Q: What does PET-OMAD-S (machine-learned potential) give for ZnMg$_3$Te$_4$ in P-43m, cubic?
A: The V/N is 31.9 A^3/atom.